We ran r2SCAN on an O atom (of a hydroxyl; neighbours Zn at 2.08 Å (which has 5 O), Zn at 2.10 Å (4 O), In at 2.35 Å (3 O); H at 0.969 Å; 0.97 Å from the defect) at interstitial H (charge -1; as a hydroxyl; nearest metals Zn at 2.3 Å, Zn at 2.5 Å, Zn at 2.6 Å, In at 2.9 Å and Zn at 2.9 Å) in amorphous phase of In-Ga-Zn-O with 1:1:2 cation stoichiometry (remark: such values missed their lab check; a learned potential made the glass; it may ionize in a larger cell; metals trap two of the electrons, and in HSE06 such forms are almost never as stable as charge +1; includes a lasting rearrangement of the glass) and found that its quadrupole coupling C_Q of ¹⁷O is -6.74 MHz and its field-gradient asymmetry η is 0.44.
When one Xe atom in organosilica glass (SiCOH) with equimolar CH3 and Si (model composition Si$_{22}$C$_{22}$O$_{33}$H$_{66}$) (guest in the most stable position of one cell, its centre 1.97 Å from the nearest atom of the empty glass, nearest guest–host pair Xe–H at 3.03 Å) is calculated with r2SCAN+rVV10 (remark: not checked against measurements; the glass is a bond-switching model), the solution energy (from the free gas, negative if bound) is -0.21 eV and the zero-point correction to the solution energy is 0.01 eV.
We ran LDA on wurtzite GaN with B on 4.17% of the cation sites ((0001) film at -2% biaxial strain, one quasi-random Ga46B2N48 cell, uniform polarization reversal through the layered hexagonal structure) (remark: the same calculation in r2SCAN+rVV10 missed its lab check; real films switch at far lower fields) and found that its intrinsic coercive field from the path's steepest slope (forward) is 51.6 MV/cm and its intrinsic coercive field from the path's steepest slope (backward) is 51.7 MV/cm.
When the gas-phase fragmentation of ZrCl$_3$(NSi$_2$H$_6$) into separated NSi$_2$H$_6$⁺ (isomerized) and ZrCl$_3$⁻ ions by inelastic electron scattering is calculated with ωB97M-V//ωB97X-D3(BJ) (remark: not checked against measurements; a ground state's spin is unsure), the thermochemical threshold energy at 0 K is 8.91 eV.
We ran HSE06 on an iridium interstitial defect in monoclinic hafnium oxide in P2$_1$/c, No. 14 (spin state with total moment 1 μB for defect charge +2 and 0 μB for defect charge +1) (remark: the host also self-traps holes; such energies were too low in their lab check) and found that its vertical emission energy if radiative (hole capture at charge +1) is 1.41 eV and its vertical photoionization energy (hole release from charge +2) is 3.32 eV.
We ran ωB97M-V//r2SCAN+rVV10 on the reaction C5H9O2* + H2O → tBuCOOH + OH* at a full inhibitor layer of pivalic acid (bound by tBuCOOH + OH* → C5H9O2* + H2O; 2.8 per nm²) on a-SiO$_2$ with an OH site density of 4.1 sites/nm² (in-plane cell area 1.45 nm²) (remark: r2SCAN+rVV10 missed its lab check on layers' densities and losses; a higher saddle may lie on the way; one patch of a glass that a learned potential made; the slab has a lower form) and found that its activation barrier (from the adsorbed state) is 0.93 eV and its transition-state energy (relative to the separated reactants) is 0.44 eV.
When thin melt-quenched SiC film on hcp Ru(11-20) (45 atoms/nm² layer, averaged over 2 samples, 80 Å² surface cell) is calculated with LAK + Boltzmann transport (remark: the same calculation in r2SCAN missed its lab check; a learned potential made the layer), the diffuseness 1 - p of electron scattering (share of drift momentum lost, 0 if specular) is 0.842, the added resistivity times thickness per surface of a thick film (averaged over current directions) is 6.46 μΩ cm nm, the added resistivity times thickness per surface of a thick film (current along [0001]) is 3.47 μΩ cm nm and the added resistivity times thickness per surface of a thick film (current along [1-100]) is 9.45 μΩ cm nm.
We ran B3LYP-D4/C-PCM on the second saddle point along the reaction path for Ga–N bond rupture by HCl in water-solvated Ga(OH)$_2$(H$_2$O)-NHGa(OH)$_2$(H$_2$O) (cluster model for GaN) (3 further explicit waters, etchant at 1 mol/L, its parts already together, a path on which the metal first binds the new group; at this point: Ga-N breaks) and found that its Ga-N distance (bond to the leaving group) is 2.935 Å and its magnitude of the imaginary frequency is 97 cm-1.